Calculated properties

Task: estimate the rev-vdW-DF2 result for alpha-AgF2 [Pbca] (+3% biaxial strain in the (001) plane).
Answer: mean density of states in a window of roughly ±0.4 eV centred on EF 0.519 states/eV per atom, strain energy per atom 7.916 meV/atom and average in-plane stress (tensile positive) 3.360 GPa

Q: What does DFT-PBE give for AgCu2Sn [Pm] (+3.6% uniaxial strain along [001], other dimensions held) (remark: doubtful)?
A: The strain energy per atom is 5.613 meV/atom.

Task: estimate the PET-OMAD-S (machine-learned potential) result for half-Heusler TiPtGe (+2.4% uniaxial strain along [001]).
Answer: cell volume per atom 17.4 Å3/atom

Q: What does TPSS give for cubic perovskite yttrium orthoaluminate [Pm-3m]?
A: The E_form is -3.36 eV per atom.
In experiments on YAlO3 (perovskite, Pnma), the formation enthalpy is -1813.4 kJ/mol (298 K).

Task: estimate the PET-OMat-S (machine-learned potential) result for FeCoNi2 [Pmm2].
Answer: cell volume per atom 11.0 Å3/atom

Task: estimate the LAK result for Ba4PbSn5O15 [P4/mmm] (+4.5% shear strain between [100] and [001]).
Answer: electron effective mass m* 0.24 m₀

Q: What does DFT-PBEsol give for GeSb2Se2Te2 [R-3m] (-1.5% biaxial strain in the (0001) plane)?
A: The mean density of states in a window of roughly ±0.2 eV centred on EF is 0.175 states/eV per atom, the strain energy per atom is 2.305 meV/atom and the average in-plane stress (tensile positive) is -0.819 GPa.

Q: What does hybrid DFT (HSE06) give for tetragonal perovskite barium titanate (+3% biaxial strain in the (110) plane)?
A: The calculated lowest direct band-gap energy E_dir is 3.619 eV.
In the lab, unstrained BaTiO3 (P4mm) shows a smallest direct gap of 3.05 eV (298 K, optical absorption).